| Crystal | Symmetry | System | Theory | Result |
|---|---|---|---|---|
| tetragonal Al4 Cu1 La1 Si2 | P4/mmm, No. 123 | - | r²SCAN | enthalpy of formation -0.34 eV per atom |
| trigonal Al1 Ca2 In3 | P3m1, No. 156 | - | r²SCAN | volume per atom 25.8 Å^3/atom |
| Y2C2I | C2/m | - | r2SCAN+rVV10 | width of the spectral range with hyperbolic behavior 0.34 eV; chroma C* 12; L* value 64; CIE a* -1; color coordinate b* 12; lowest of the three principal plasma energies 1.63 eV |
| hexagonal B1 C1 Mg2 | P6_3/mmc, No. 194 | - | r²SCAN | magnetization M 0.00 μB/atom |
| orthorhombic Ag2 Cl6 Zn1 | C222, No. 21 | - | r2SCAN+rVV10 | lowest of the three principal plasma energies 0.53 eV; solar absorptance of a flat surface 65 %; localized surface plasmon resonance quality factor −ε1/ε2 at 633 nm 0.00; optical reflectance for 633 nm light 40 %; ΔR between polarizations at 633 nm 71 points |
| tetragonal Mo1 Nb4 Te4 | I4/m, No. 87 | - | r²SCAN | volume per atom 23.9 Å^3/atom |
| double perovskite Rb2LiYBr6 | - | - | r²SCAN | magnetization M 0.00 μB/atom |
| orthorhombic Pd1 Rb2 Sb2 | Cmcm, No. 63 | temperature: 300 | Boltzmann equation in PET-MAD, on a structure that the potential relaxed and DFT didn't | average phonon thermal conductivity at 300 K from Boltzmann transport with an ML potential 0.42 W/(m K); highest principal lattice thermal conductivity at 300 K from the Peierls–Boltzmann equation with a machine-learned force field 0.53 W/(m K); lattice thermal conductivity along the least conductive direction at 300 K (BTE, machine-learned potential) 0.36 W/(m K); max/min LTC anisotropy at 300 K (MLIP-BTE) 1.47; orientation-averaged phonon thermal conductivity at 300 K excluding phonon-isotope scattering (BTE with MLIP force constants) 0.42 W/(m K); mean frequency-normalised phonon linewidth at 300 K from MLIP-based Boltzmann transport 5.8 % |
| monoclinic Ba2 Bi1 S4 Tl1 | C2/m, No. 12 | - | r2SCAN+rVV10 | me* 0.34 m_0 |
| tetragonal Ca1 H2 Pt1 | P4/mmm, No. 123 | - | linear response in PBEsol | electron-phonon coupling constant λ 0.44 |
| orthorhombic Cu1 Ga1 S4 Zn2 | Pmn2_1, No. 31 | temperature: 300 | Boltzmann equation in r2SCAN | isotropic average of the lattice thermal conductivity at 300 K at the r2SCAN level 15.7 W/(m K) |
| orthorhombic H2 Si3 Sr3 | Cmcm, No. 63 | - | GGA-PBEsol | calculated energy gap 0.00 eV |